DFT results

Hf2Zr2WC5 (R-3m), -1% biaxial strain parallel to (0001)
functional: PET-OMAD-S (machine-learned potential)
E_strained − E_unstrained: 3.751 meV atom⁻¹
half-trace of the in-plane stress tensor (compression negative): -5.124 GPa

TiTa2NbN4 (P2/m), under an applied pressure of 1.5 GPa
functional: r²SCAN
cell parameter a: 5.323 Å
lattice parameter b: 3.080 Å
c-axis lattice parameter: 5.370 Å
density ρ: 11.16 g/cm³
⟨dNN⟩: 2.166 Å
minimum first-shell distance around Ta: 2.152 Å